Simulation summary

mBEEF run on ordered ScAs0.5Sb0.5 (space group R-3m), +1.5% biaxial strain in the (10-10) plane finished: mean atomic volume = 23.3 Å³/atom
PET-OMAD-S (machine-learned potential) run on Rb3K2AuSb2 (space group R-3m) (remark: without LO-TO splitting) finished: highest optical phonon frequency at Γ = 165 cm⁻¹
HSE06+D3(BJ) run on C10H4Cl4N2O2 (space group C2/c), at 4.5 GPa finished: calculated band-gap energy = 3.25 eV
GGA-PBEsol run on indium(III) fluoride (space group Pm-3m), on the lattice of ScF3 finished: nearest-neighbor distance averaged over all atoms = 2.013 angstrom, mean bond length between the In site and its 6 nearest neighbours = 2.013 angstrom
LDA run on vanadium(III) iodide (space group C2/m) finished: maximum local spin moment = 1.938 Bohr magnetons
MACE-MPA-0 (machine-learned potential) run on ZrNbZn6 (space group Cmmm), Cmmm order finished: formation enthalpy = -0.22 eV per atom
PBE0 run on Li2HgSiSSe3 (space group Cm), Cm order with 50% unlike pairs finished: calculated band-gap energy = 3.46 eV
GGA-PBEsol run on C15 NbCo2 (space group Fd-3m), -3.6% uniaxial strain along [111] finished: elastic strain energy = 20.64 meV/atom, uniaxial tensile stress (negative in compression) = -15.12 GPa